{"compound": "Si2Cl6 adsorbed on a bare GaN(10-10) slab", "system": "1.01 intact molecules per nm²", "method": "r2SCAN+rVV10", "remark": "not checked against measurements; partly dissociated, with a bond stretched by over 18%; at best metastable, as a reacted form is lower in r2SCAN+rVV10", "ΔE_ads (negative means binding) [eV]": -2.47}
{"compound": "(0001)-oriented β-Si3N4 with 6.0 NH2 and 6.0 NH surface species per nm²", "system": "band of the bend of NH bonded to two Si (the highest in wavenumber of 3 such; one mode per cell) at the reacting site after the step N-H* + HfI4 → N-HfI3* + HI, simulation cell of 1.5 nm²", "method": "PBEsol", "remark": "such values missed their lab check in r2SCAN+rVV10; the product may have lower forms", "harmonic wavenumber [cm⁻¹]": 1264}
{"compound": "Al(N(CH3)2) adsorbed on Al/Cu-terminated θ-CuAl2(101)", "method": "rev-vdW-DF2", "remark": "this method missed its lab check", "formation energy ΔEf with respect to solid aluminum and gaseous CH4, NH3 and H2 [eV]": 0.82}
{"compound": "Al3O3N (amorphous)", "system": "reaction Al-N + NH3 → Al-NH2 + H-N of one molecule with one Al-N bond, at one 1.88 Å bond picked for a low transition state and for a low product, with the attacked Al bonded to 4 O and 1 N, and the leaving N to 4 Al at angles of 89°, 109° and 110° to the bond", "method": "PBE0-D3(BJ) on r2SCAN+rVV10 geometries", "remark": "a learned potential made the glass", "calculated band gap Eg at Γ of the pristine host (no molecule present) [eV]": 5.47, "calculated zone-center band gap of the supercell with the intact molecule next to the reaction site [eV]": 5.55}
{"compound": "adsorbed PH3 on a bare monoclinic ZrO2 (001) surface", "system": "0.93 intact molecules per nm²", "method": "rev-vdW-DF2//r2SCAN+rVV10", "remark": "not checked against measurements; the surface is metastable, as it has a lower form", "ΔE_ads (negative means binding) [eV]": -0.76}
{"compound": "a-Ga2O3", "system": "O atom (bonded to 3 Ga; 2.92 Å from the defect) (the higher in shift of 2 such) at an O vacancy holding two H (charge +2; as one H on metal and a hydroxyl; the missing O was bonded to 3 Ga; nearest metals Ga at 1.8 Å, Ga at 1.9 Å, Ga at 2.3 Å, Ga at 3.0 Å and Ga at 3.7 Å)", "method": "r2SCAN", "remark": "not checked against measurements; a learned potential made the glass; without the cell's charged background, about 0.2 eV higher per unit of positive charge; with the core hole its sign may differ", "O 1s binding energy shift in the initial-state approximation, relative to the O mean in the pristine film [eV]": 0.80, "ΔEB(O 1s, initial state) with respect to the same site in the defect-free cell [eV]": 0.21}
{"compound": "short-circuited Mo(110)/Pca2_1-Hf0.5Zr0.5O2(001)/Mo(110) heterostructure", "system": "thickness 8 cation planes, ordered alloy, bcc Mo electrodes strained onto the film, abrupt single-domain, P with respect to cubic fluorite, polarized bottom→top, an extra H atom sitting between cation planes 6 and 7 counted from the bottom, one per 79 Å², no net cell charge, planes counted from the interface the polarization points away from", "method": "r2SCAN+rVV10", "remark": "not checked against measurements", "band shift ΔE in cation layer 7 (defective minus pristine, Fermi levels aligned) [eV]": -0.12, "band shift ΔE in cation layer 8 (defective minus pristine, Fermi levels aligned) [eV]": 0.00}
{"compound": "Zr_Mo with an adjacent Te vacancy in freestanding single-layer 2H-MoTe2", "method": "dielectric-dependent range-separated hybrid r2SCAN", "remark": "a charge is only barely stable; such values missed their lab check", "(+/0) defect level above the top of the valence band [eV]": 0.13, "(+/0) defect level below the bottom of the conduction band [eV]": 1.78, "CTL (+1/0) w.r.t. vacuum [eV]": -5.27}